{"formula": "rhombohedral BaTiP2", "sg": "R-3m", "xc": "PBEsol", "wavenumber of the lowest-lying optical phonon at the Brillouin zone centre (negative if imaginary) [1/cm]": 113.6}
{"formula": "CaZn3Se3Te", "sg": "R3m", "xc": "PET-OMAD-S (machine-learned potential)", "wavenumber of the lowest-lying optical phonon at the Brillouin zone centre (negative if imaginary) [1/cm]": 14.31}
{"formula": "monoclinic C9H4IN3S2", "sg": "P21/c", "xc": "rVV10", "remark": "doubtful: it relaxed to a cell whose proportions differ from the given one's by over 8%", "wavenumber of the lowest-lying optical phonon at the Brillouin zone centre (negative if imaginary) [1/cm]": 17.46}
{"formula": "monoclinic Au7Ni3", "sg": "C2/m", "xc": "EAM (force field)", "wavenumber of the lowest-lying optical phonon at the Brillouin zone centre (negative if imaginary) [1/cm]": 40.13}
{"formula": "HfRhAgSn", "sg": "F-43m", "xc": "HISS", "wavenumber of the lowest-lying optical phonon at the Brillouin zone centre (negative if imaginary) [1/cm]": 103.7}
{"formula": "La3CuTiSe7", "sg": "P63", "xc": "PET-OMat-S (machine-learned potential)", "wavenumber of the lowest-lying optical phonon at the Brillouin zone centre (negative if imaginary) [1/cm]": 44.73}
{"formula": "orthorhombic HfFeH", "sg": "Pmma", "xc": "rVV10", "wavenumber of the lowest-lying optical phonon at the Brillouin zone centre (negative if imaginary) [1/cm]": 98.26}
{"formula": "C2N2Se", "sg": "Cmce", "case": "at 8 GPa", "xc": "HSE06+D3(BJ)", "wavenumber of the lowest-lying optical phonon at the Brillouin zone centre (negative if imaginary) [1/cm]": -32.45}
{"formula": "tetragonal AgInAl5", "sg": "P4/mmm", "xc": "PBEsol", "wavenumber of the lowest-lying optical phonon at the Brillouin zone centre (negative if imaginary) [1/cm]": 53.21}
{"formula": "trigonal Mg3Cd3Se2Te4", "sg": "P3m1", "xc": "PBEsol", "wavenumber of the lowest-lying optical phonon at the Brillouin zone centre (negative if imaginary) [1/cm]": 23.25}
{"formula": "rhombohedral BaSrPCl", "sg": "R3m", "xc": "PBEsol", "wavenumber of the lowest-lying optical phonon at the Brillouin zone centre (negative if imaginary) [1/cm]": 86.60}
{"formula": "cubic LiZrRhGe", "sg": "F-43m", "xc": "LDA", "wavenumber of the lowest-lying optical phonon at the Brillouin zone centre (negative if imaginary) [1/cm]": 182.0, "mean electronic dielectric constant ε∞": 17.62, "direction-averaged n(0)": 4.198, "ne − no": 0.000}